Calculated properties

| Compound | System | Theory | Remark | Adsorption energy ΔE_ads (exothermic negative) [eV] | Change in E_ads with respect to the pristine surface (positive = less strongly bound) [eV] |
|---|---|---|---|---|---|
| Mo(acac)3 adsorbed on Mo(110) precovered with 6.8 NH per nm² | 1.75 nm² cell, acac: acetylacetonate | optB88-vdW//rev-vdW-DF2 | the same calculation in rev-vdW-DF2 missed its lab check on clean surfaces | -4.11 | 2.40 |